First-principles data

Calculations on rhombohedral Ru$_{2}$CoPdSi$_{8}$ (space group R3m) with MACE-MPA-0 (machine-learned potential) yield a formation energy of -0.30 eV/atom.
With LDA, we obtain for Bi2InGaO6 (space group P-6m2) a theoretical smallest direct gap of 1.723 eV.
Calculations on tetragonal W$_{5}$Co$_{3}$Pt$_{2}$ (space group P4/mmm) (+4.5% shear deformation between [001] and [100]) with LDA yield a density of states within about 0.2 eV of the Fermi level of 0.632 states/eV per atom, an energy relative to the unstrained cell of 17.70 meV/atom and a shear stress of 9.266 GPa.
With PBE, we obtain for Cd2ZnTe3 (space group Cmc21) (-1% biaxial strain in the (010) plane) an electron effective mass of 0.07 m_e.
With optB88-vdW, we obtain for cubic Au$_{3}$Zn (space group Pm-3m) an elastic constant C44 of 37.06 GPa, a Poisson's ratio (Hill average) of 0.427, a longitudinal speed of sound in a polycrystal of 3.252 km/s, a transverse speed of sound in a polycrystal of 1.161 km/s and an elastic Debye temperature of 151.7 K.
With PBEsol, we obtain for FeCo2Ni (space group P4/mmm) (on the lattice of FePt2Ni) a density of states within about 0.2 eV of the Fermi level of 1.164 states/eV per atom, a spin polarisation near the Fermi level of -69.95 % and a largest spin moment on one atom of 2.896 μB.
Calculations on trigonal Cd$_{2}$SSe (space group P3m1) with SevenNet-0 (machine-learned potential) yield a formation energy of -0.63 eV/atom.
With PBEsol, we obtain for AuPd2Sn (space group Ama2) a volume of 16.5 Å³/atom.